Benchmark for BaMg3SiN4 (P-1)

Band gap. In the lab it is 4.0 eV (approximate). Calculations give 2.45 eV with r2SCAN and 3.16 eV with HSE06.